Simulation summary

crystal; functional; remark; log10 of the desorption rate constant in s⁻¹ (200 °C); log10 of the desorption rate constant in s⁻¹ (300 °C); log10 of the desorption rate constant in s⁻¹ (400 °C)
BCl3/Mo(321) adsorption system; detailed balance with unit sticking on optB88-vdW//rev-vdW-DF2; "the same calculation in rev-vdW-DF2 missed its lab check on binding energies; some starts fell apart, so it may be short-lived"; -7.8; -3.7; -0.8